DFT results

baddeleyite-type hafnium oxide, Co_i defect, charge +3, spin 1, about Ci symmetry, nucleus: Hf with 7 O at 2.02 to 2.22 Å and 1 Co at 2.59 Å, 2.59 Å from the atom with the most spin, mean of 2 alike; DD-PBE0 on HSE06 geometries (remark: hardly checked against measurements for such a metal; the isotropic part lacks core polarization); isotropic hyperfine coupling constant of ¹⁷⁷Hf -1.58 MHz; dipolar ¹⁷⁷Hf hyperfine coupling constant T (A∥ = a_iso + 2T) 0.31 MHz